Computed values

alpha-Al2O3 (R-3c), Bi on Al's site, net spin 1 μB at charge +1 and 0 μB at charge 0
functional: HSE06
remark: such values missed their lab check
PL band width W(0 K) for electron capture by the +1 state: 0.66 eV
FWHM at 0 K of the luminescence from hole capture by a centre of charge 0: 0.61 eV

cubic diamond (carbon), divacancy (Vac_C–Vac_C), spin-polarized, total moment 1 μB at charge state -1 and 0 μB at charge state -2
functional: HSE06
remark: the spin is unsure; may be a broken-symmetry spin state; such values missed their lab check
PL band width W(0 K) for electron capture by the -1 state: 0.18 eV
FWHM at 0 K of the luminescence from hole capture by a centre of charge -2: 0.19 eV

monoclinic hafnium oxide, H-S pair (H_i–S_O), O site in a shell of 3 Hf, mean radius 2.08 Å, charge states +1 and 0 with net moments of 0 μB and 1 μB respectively
functional: DD-r2SCAN
remark: one charge is never the lowest (negative U); the host also self-traps holes; such values missed their lab check
FWHM at 0 K of the luminescence from hole capture by a centre of charge 0: 0.53 eV

4H-silicon carbide, H-As pair (H_i–As_Si), k-type Si site, M = 1 μB (q = +1), M = 0 μB (q = 0), metastable structure at q = +1
functional: HSE06
remark: one charge is never the lowest (negative U); such values missed their lab check
PL band width W(0 K) for electron capture by the +1 state: 0.51 eV